Simulation summary

## orthorhombic Al2CuRu (Cmme, no. 67)
PBEsol results
lattice parameter a: 5.068 Å
lattice parameter b: 8.138 Å
cell parameter along the c axis: 5.117 Å
D_calc: 6.879 g/cm³
average nearest-neighbour interatomic distance: 2.537 Å
shortest nearest-neighbor distance: 2.534 Å

## monoclinic ordered Al0.25In0.75P0.5As0.5 (Pm, no. 6), neutral aluminum-on-indium antisite (site 3 of 3), 32-atom supercell, elemental reference states
PBE+D3 results
remark: doubtful: it includes the strain energy of another functional's geometry
energy of formation: -0.64 eV

## tetragonal AlGa2Ta (I-4m2, no. 119), (100) surface, 7.6-Å-thick slab
r²SCAN results
remark: doubtful: it includes the strain energy of another functional's geometry
surface energy per unit area: 1.89 J/m2

## L12 MnNi3 (Pm-3m)
PBEsol results
lattice parameter a: 3.509 Å
D_calc: 8.880 g/cm³
average nearest-neighbour interatomic distance: 2.481 Å
shortest nearest-neighbor distance: 2.481 Å
expt.: a = 3.59 Å (L1_2)

## TiPdSi2 (P21/m)
PBE results
lattice parameter a: 4.910 Å
lattice parameter b: 3.539 Å
cell parameter along the c axis: 6.999 Å
lattice angle β of the conventional cell: 93.69 deg

## hexagonal TlMo3Te3 (P63/m, no. 176), zinc replacing thallium, sublattice concentration 1/4
TPSS results
remark: doubtful: it includes the strain energy of another functional's geometry
substitution energy E_sub: 1.08 eV

## Li4NI (R-3m)
PBE results
calculated widest DOS gap near the Fermi level E_F: 1.748 eV
calculated E_gap (HOMO-LUMO): 1.748 eV

## Zn5S3Se2 (Cm), Br substituting for S (site 2 of 3), 1 in 9
r²SCAN results
remark: doubtful: it includes the strain energy of another functional's geometry
substitution energy E_sub: 2.11 eV

## orthorhombic MoW2Si6 (Fmmm, no. 69), neutral vacancy on the silicon sublattice (next to 1 Mo, 5 Si and 4 W), 27-atom supercell, elemental reference states
r2SCAN+SOC results
remark: doubtful: it includes the strain energy of another functional's geometry
energy of formation: 2.84 eV

## trigonal Sn2CdNi (P-3m1, no. 164)
PET-OMat-S (machine-learned potential) results
G_VRH: 28.37 GPa
polycrystalline Young's modulus (Hill): 74.11 GPa
stiffness matrix element C11: 103.7 GPa
stiffness matrix element C12: 42.87 GPa
stiffness matrix element C13: 44.77 GPa
stiffness matrix element C33: 101.1 GPa

## MnCuCdAl (P4mm), (110) surface, 8.0 Å film
MACE-MPA-0 (machine-learned potential) results
surface energy per unit area: 1.15 J/m2

## trigonal ordered Sn0.375Si0.125Ge0.5 (P3m1, no. 156), antimony replacing germanium (site 4 of 4), x_Sb = 25%
PBE results
lattice parameter a: 4.444 Å
cell parameter along the c axis: 14.11 Å
average bond length at the dopant site (4 nearest neighbors): 2.759 Å
relative change in volume per atom: 7.986 %

## VWCN (R3m), (11-20) surface, 9.1 Å film
PBEsol results
density of electronic states g(E) within roughly 0.2 eV on either side of the Fermi level: 0.606 states/eV per atom

## tetragonal ordered Cs0.5K0.5HF2 (I422, no. 97)
LDA results
direction-averaged hole mass m_h (harmonic mean): 2.209 m_0
highest Gamma-point phonon wavenumber of the calculated cell: 1744 1/cm

## trigonal ordered In0.5Ga0.5Se (P3m1, no. 156), nanosheet, 2-layer
HSE06@PBE results
calculated direct gap E_g,dir: 1.716 eV

## rhombohedral Cs2O (R-3m, no. 166), (11-20) surface, 8.5-Å-thick slab
PBE results
surface energy per unit area: 0.12 J/m2

## cubic ordered Ba0.75Sr0.25 (Fm-3m, no. 225), (110) surface, 13.7-Å-thick slab
PBE results
remark: doubtful: it includes the strain energy of another functional's geometry
surface energy per unit area: 0.33 J/m2

## CuTe, nanosheet
PBEsol results
density of electronic states g(E) within roughly 0.4 eV on either side of the Fermi level: 0.331 states/eV per atom

## orthorhombic SnCu2Au (Cmcm, no. 63)
PET-OMAD-S (machine-learned potential) results
enthalpy of formation: -0.05 eV per atom

## MoTe2, neutral Te vacancy in a sheet, 36-atom cell
HSE06 results
calculated widest DOS gap near the Fermi level E_F: 1.351 eV
calculated E_gap (HOMO-LUMO): 1.351 eV

## tetragonal V2CN (P4/mmm, no. 123)
PET-OMAD-S (machine-learned potential) results
V/N: 8.6 A^3/atom

## orthorhombic SnInAu (Amm2, no. 38)
SCAN results
density of electronic states g(E) within roughly 0.4 eV on either side of the Fermi level: 0.337 states/eV per atom

## Co2Fe, thin (0001)-oriented layer, approx. thickness: 12 Å, orientation: {111} (parent cubic basis), substitution: Pt for outermost Co
PBE results
average nearest-neighbour interatomic distance: 2.495 Å
thickness d from the bottommost to the topmost atom: 10.72 Å
nearest-neighbour distance from a substitution site to the rest of the slab: 2.687 Å

## WSe2, sheet
LDA results
conduction band minimum below the vacuum level: 3.69 eV